Simulation summary

Compound  Space group  Case  Functional  Result
Pb5Ge3O8  Cm  -1% biaxial strain in the (010) plane  HSE06@PBE  calculated smallest valence-to-conduction band gap at the same k-point 1.739 eV
CrMo<sub>7</sub>N<sub>8</sub>  #156  +3.6% biaxial strain in the (0001) plane  SevenNet-l3i5 (machine-learned potential)  volume per atom 10.5 A^3/atom